Computed values

* rhombohedral Pb3Cd2Se5 (R-3m), -1% strain applied along the [11-20] axis: BLYP computed energy band gap 0.44 eV
* hexagonal KCuSe (P6_3/mmc): HSE12 computed energy band gap 1.71 eV
* tetragonal NbTe4 (P4/mcc), +1.5% isotropic strain within the (100) plane: N12 computed energy band gap 0.00 eV [measured: unstrained NbTe4 (P4/mcc): band gap 0 eV (metallic, no gap)]
* Mg4Sn3S7 (Imm2), at 1 GPa: r2SCANh computed energy band gap 0.69 eV